We ran r2SCAN+rVV10 on tetragonal (P42/nmc) ZrO2 with Y on 12.5% of the cation sites and compensating vacancies on 3.12% of the O sites (clamped to the polar phase's (111) plane at +2% biaxial strain, in its own lowest orientation, one quasi-random Zr28Y4O62 cell) (remark: the tetragonal cell is distorted, and is tetragonal only on average) and found that its unit-cell volume per cation site is 34.78 Å^3 and its average in-plane stress (positive = tensile, negative = compressive) is 5.7 GPa.
When the carbon-carbon pair (CN–CSi) in β-trisilicon tetranitride (charge +1, on the N site with 3 Si at 1.73 Å, atom: C with 1 C at 1.68 Å, 1 N at 1.82 Å and 2 Si at 1.93 Å, part of the defect) is calculated with PBEsol ΔSCF on r2SCAN geometries (remark: such values missed their lab check), the C 1s binding energy minus that of carbon substituting for silicon in charge state 0 is -3.54 eV.
When OH(ads) on clean Cu(100) (molecular adsorption, coverage 0.99 nm⁻²) is calculated with r2SCAN+rVV10 (remark: this method missed its lab check), the adsorption energy, defined as E(adsorbate/surface) − E(surface) − E(free adsorbate) is -3.44 eV.
We ran PBEsol + defect scattering theory on off-center substitutional Cl at the Os site in osmium monosilicide in Pm3̄m (remark: not checked against measurements; spin-orbit coupling would change it) and found that its dilute-limit defect resistivity per at.% is 23.9 μΩ cm per at.%.
When interstitial O in non-crystalline In-Ga oxide of metal ratio In:Ga = 1:5 (defect charge -1, one O–Ga bond (2.14 Å) and two O–In bonds (2.20, 2.22 Å)) is calculated with r2SCAN (remark: a learned potential made the glass), the Bader partial charge on that oxygen is -0.87 e.
When hafnium-site arsenic (AsHf) in monoclinic hafnium(IV) oxide (q = -1, defect density 1×10²⁰ cm⁻³, RTA at 300 K, without phonon-carrier scattering) is calculated with HSE06 (partly with r2SCAN force constants) + T-matrix and Boltzmann transport (remark: the same calculation in r2SCAN missed its lab check on dopants that give free carriers; the defect's scattering is probably a little low; the host's anharmonic force constants fit less well than usual), the upper cutoff frequency for 50% of the cumulative phonon thermal conductivity is 2.2 THz and the phonon MFP at 50% thermal conductivity accumulation is 41 nm.
When a surface Al atom (bonded to F and 3 O; 1.6 Å below the adsorbate-free surface's top heavy atom) beside intact adsorbed HBr on amorphous Al₂O₃ with a surface fluorine density of 7.2 nm⁻² (surface coverage 0.90 nm⁻²) is calculated with PBEsol ΔSCF on r2SCAN+rVV10 geometries (remark: its lab check passed, but had no case like this; one small patch, and a learned potential made the glass; the surface is metastable, as it has a lower form; its calibration, in a metal, may not carry over; a bond of the surface opens), the EB(Al 2p3/2) (adsorbate-free surface E_vac = 0, calibrated to one experimental line) is 80.78 eV.
We ran rev-vdW-DF2 with HSE06 band edges on boron-site iron (FeB) in h-boron nitride in P6₃/mmc (μi = μi(pure element) for every species) (remark: not converged with the cell's size; not checked against measurements) and found that its defect formation enthalpy with the Fermi energy at midgap is 6.33 eV and its ground-state defect charge for EF − EV = Eg/2 is 0.00 e.
We ran RPBE//rev-vdW-DF2 on the reaction Ti(N(CH3)2)2Cl2* + Al(C2H5)2* → Ti(N(CH3)2)2Cl* + Al(C2H5)2Cl* on Al-terminated Al3Ti(110) and found that its activation barrier with respect to the separately adsorbed reactants is 0.74 eV.
When the gas-phase dissociation Zn(OEt) → Zn + OEt is calculated with r2SCAN-D4//ωB97X-D3(BJ) (remark: not checked against measurements; a structure keeps a stray imaginary mode), the 0 K bond dissociation energy is 1.22 eV.
We ran LAK on HfNi₃ in R3̄m (r²SCAN geometry) and found that its ballistic-limit conductance per cross-sectional area, current crossing the (0001) plane is 0.225 ×10¹⁵ S/m², its ballistic-limit conductance per cross-sectional area, current crossing the (101̄0) plane is 0.126 ×10¹⁵ S/m², its ballistic-limit conductance per cross-sectional area, current crossing the (112̄0) plane is 0.123 ×10¹⁵ S/m² and its ballistic-limit conductance per cross-sectional area, current crossing the (101̄1) plane is 0.131 ×10¹⁵ S/m².
We ran optB88-vdW//rev-vdW-DF2 on the formation of Ta(CH₃CH(CH₂)CH₃)(CH₃)₃Cl* and Al(CH₃CH(CH₂)CH₃)2Cl* from Ta(CH₃)₃Cl* and Al(CH₃CH(CH₂)CH₃)3Cl* on the Al-terminated (110) facet of Al₃Ta (remark: this method puts whole depositions too far uphill; a pose with a barely broken bond is lower) and found that its reaction energy with each species adsorbed separately is 0.78 eV.